First-principles data

manganese bismuth selenide Mn₃Bi₂Se₂ in C2/m, No. 12 | r2SCAN | DOS at the Fermi level (SOC included): 0.36 per eV per atom
HfTiCSb in P6₃mc, No. 186 | r2SCAN | DOS at the Fermi level (SOC included): 0.55 per eV per atom
lanthanum palladium gold germanide La₂Pd₄Au₂Ge in I4/mmm, No. 139 | r2SCAN | DOS at the Fermi level (SOC included): 0.40 per eV per atom
hafnium manganese silicide HfMnSi in P-62m, No. 189 | r2SCAN | DOS at the Fermi level (SOC included): 0.35 per eV per atom | E_coh (SOC): 5.35 eV atom⁻¹
intermetallic Nb₁₄PdPt in Cmmm, No. 65 | r2SCAN | DOS at the Fermi level (SOC included): 0.91 per eV per atom
Mg5HfPt6 in Cmmm | r2SCAN | DOS at the Fermi level (SOC included): 0.23 per eV per atom | E_coh (SOC): 4.72 eV atom⁻¹
lanthanum cobalt iridium arsenide La₂CoIr₃As₄ in P-4m2, No. 115 | r2SCAN | DOS at the Fermi level (SOC included): 0.44 per eV per atom
ytterbium silver gold silicide YbAgAuSi₂ in I-4m2, No. 119 | r2SCAN | DOS at the Fermi level (SOC included): 0.72 per eV per atom
intermetallic La₂RhAu₃Zn₄ in P-4m2, No. 115 | r2SCAN | DOS at the Fermi level (SOC included): 0.52 per eV per atom
La8Au2Si in C2/m | r2SCAN | DOS at the Fermi level (SOC included): 0.92 per eV per atom
intermetallic Ta₃Mo₂Ir in Cmmm, No. 65 | r2SCAN | DOS at the Fermi level (SOC included): 0.35 per eV per atom
magnesium platinum indium silicide Mg₄Pt₂InSi in P-6m2, No. 187 | r2SCAN | DOS at the Fermi level (SOC included): 0.16 per eV per atom
V₄SiTe₈ in F-43m, No. 216 | r2SCAN+rVV10 | DOS at the Fermi level (SOC included): 0.80 per eV per atom
UPtAl in P-62m | r2SCAN | DOS at the Fermi level (SOC included): 0.62 per eV per atom
platinum bismuth telluride Pt₂Bi₃Te in P-3m1, No. 164 | r2SCAN+rVV10 | DOS at the Fermi level (SOC included): 0.42 per eV per atom
intermetallic CrPdAu₂ in Fm-3m, No. 225 | r2SCAN | DOS at the Fermi level (SOC included): 0.44 per eV per atom
intermetallic CoNiZnSn in F-43m, No. 216 | r2SCAN | DOS at the Fermi level (SOC included): 0.26 per eV per atom
Y8CuTe4Se3 in R-3m | r2SCAN+rVV10 | DOS at the Fermi level (SOC included): 0.55 per eV per atom
intermetallic Y₂PtAl₈ in P4/mmm, No. 123 | r2SCAN | DOS at the Fermi level (SOC included): 0.27 per eV per atom | E_coh (SOC): 4.41 eV atom⁻¹
calcium europium gold arsenide CaEuAuAs in F-43m, No. 216 | r2SCAN | DOS at the Fermi level (SOC included): 0.11 per eV per atom
Hf3Pt2Si3 in Cmcm | r2SCAN | DOS at the Fermi level (SOC included): 0.36 per eV per atom | E_coh (SOC): 6.33 eV atom⁻¹
intermetallic Ba₂MgPt₃Sn₄ in P-4m2, No. 115 | r2SCAN | DOS at the Fermi level (SOC included): 0.45 per eV per atom
Rb2AlNp3O12 in R-3m | r2SCAN | DOS at the Fermi level (SOC included): 0.67 per eV per atom
MgPd4Sn2 in R-3m | r2SCAN | DOS at the Fermi level (SOC included): 0.43 per eV per atom